two-Al-backed O dangling-bond trap near the amorphous Al2O3/single-layer MoS2 interface, distance from interface 1 into the amorphous Al2O3: 1.3 Å / HSE06+D3(BJ) (remark: one site in one model; the defect moves or rebonds away from this site; includes a wider rearrangement of the stack; its depth differs with its charge; this method missed its lab check) / energy separation from the monolayer MoS2 VBM up to the (+1/-1) transition level 0.69 eV
an O dangling bond (backed by two Hf) near the interface of amorphous HfO2 on monolayer MoS2, 1.2 Å into the amorphous HfO2 from interface 1 / HSE06+D3(BJ) (remark: one site in one model; a metastable level; this method missed its lab check) / energy separation from the monolayer MoS2 VBM up to the (+1/0) transition level 0.52 eV / (+1/0) defect level below EC of 1L MoS2 1.60 eV / +1/0 trap level above the valence band edge of amorphous HfO2 1.34 eV / E_CBM(a-HfO2) − ε(+1/0) 4.21 eV